{"formula": "Ti3NbO8", "sg": "P2/m, #10", "case": "+3% shear strain between [010] and [001]", "xc": "PET-OMAD-S (machine-learned potential)", "energy difference ΔE with respect to the unstrained lattice [meV per atom]": 3.158, "τ [GPa]": 3.187}
{"formula": "GeSiN2O", "sg": "P21, #4", "case": "+1% biaxial strain in the (100) plane", "xc": "DFT-PBE", "energy difference ΔE with respect to the unstrained lattice [meV per atom]": 1.731, "average of the two in-plane principal stresses (tension taken as positive) [GPa]": 2.268}
{"formula": "SnSi2Ge3", "sg": "I-4m2, #119", "case": "+1.5% biaxial strain in the (001) plane", "xc": "GFN1-xTB (tight binding)", "energy difference ΔE with respect to the unstrained lattice [meV per atom]": 3.274, "average of the two in-plane principal stresses (tension taken as positive) [GPa]": 1.398}
{"formula": "NbHfSi2O8", "sg": "P2, #3", "case": "-1.2% uniaxial strain along [100]", "xc": "PET-OMAD-S (machine-learned potential)", "energy difference ΔE with respect to the unstrained lattice [meV per atom]": 0.790, "uniaxial tensile stress (negative in compression) [GPa]": -1.966}
{"formula": "ReY3B7", "sg": "Cmcm, #63", "case": "-1.6% biaxial strain in the (001) plane", "xc": "DFT-PBEsol", "energy difference ΔE with respect to the unstrained lattice [meV per atom]": 7.733, "average of the two in-plane principal stresses (tension taken as positive) [GPa]": -6.619}
{"formula": "nevskite (bismuth monoselenide)", "case": "+1.5% biaxial strain in the (0001) plane, other dimensions held", "xc": "PBE+D3(BJ)", "energy difference ΔE with respect to the unstrained lattice [meV per atom]": 4.005, "average of the two in-plane principal stresses (tension taken as positive) [GPa]": 1.569}
{"formula": "GaInCu2O4", "sg": "P-3m1, #164", "case": "+2.4% biaxial strain in the (0001) plane, other dimensions held", "xc": "DFT-PBE", "remark": "doubtful", "energy difference ΔE with respect to the unstrained lattice [meV per atom]": 10.66}
{"formula": "AgNb2LiO6", "sg": "R32, #155", "case": "-1% uniaxial strain along [0001]", "xc": "PET-OMat-S (machine-learned potential)", "energy difference ΔE with respect to the unstrained lattice [meV per atom]": 0.613, "uniaxial tensile stress (negative in compression) [GPa]": -1.622}
{"formula": "SnTi2Pb3O9", "sg": "P4mm, #99", "case": "-0.75% biaxial strain in the (001) plane", "xc": "DFT-r2SCAN", "remark": "doubtful: it includes the strain energy of another functional's geometry", "energy difference ΔE with respect to the unstrained lattice [meV per atom]": 0.823}
{"formula": "Al2GaInN4", "sg": "P3m1, #156", "case": "+1% uniaxial strain along [0001]", "xc": "PET-MAD-S 1.6 (machine-learned potential)", "energy difference ΔE with respect to the unstrained lattice [meV per atom]": 1.230, "uniaxial tensile stress (negative in compression) [GPa]": 3.324}
{"formula": "Sn4S5Se3", "case": "nanosheet, +4.8% biaxial strain in its plane", "xc": "DFT-PBEsol", "energy difference ΔE with respect to the unstrained lattice [meV per atom]": 42.60, "average in-plane stress σ2D (+ tensile, − compressive) [N/m]": 3.333}
{"formula": "graphite (carbon)", "sg": "P63/mmc, #194", "case": "+1% biaxial strain in the (0001) plane, other dimensions held", "xc": "GFN1-xTB (tight binding)", "energy difference ΔE with respect to the unstrained lattice [meV per atom]": 7.785, "average of the two in-plane principal stresses (tension taken as positive) [GPa]": 14.22}
{"formula": "delta-GaSe", "sg": "P63mc", "case": "+2.4% biaxial strain in the (0001) plane", "xc": "PBE+D3(BJ)", "energy difference ΔE with respect to the unstrained lattice [meV per atom]": 9.191, "average of the two in-plane principal stresses (tension taken as positive) [GPa]": 2.403}
{"formula": "Zn5MgO6", "sg": "P3m1, #156", "case": "-1.5% uniaxial strain along [1-100]", "xc": "DFT-PBEsol", "energy difference ΔE with respect to the unstrained lattice [meV per atom]": 1.043, "uniaxial tensile stress (negative in compression) [GPa]": -1.766}
{"formula": "antimony telluride (Sb2Te3)", "case": "nanosheet, +1.5% biaxial strain in its plane", "xc": "PBE+D3(BJ)", "energy difference ΔE with respect to the unstrained lattice [meV per atom]": 3.291, "average in-plane stress σ2D (+ tensile, − compressive) [N/m]": 1.131}
{"formula": "Fe2STe", "case": "nanosheet, +4.8% uniaxial strain in its plane, at right angles to a shortest lattice vector", "xc": "BLYP", "remark": "doubtful", "energy difference ΔE with respect to the unstrained lattice [meV per atom]": 33.95, "σ2D (uniaxial, tensile positive) [N/m]": 3.492}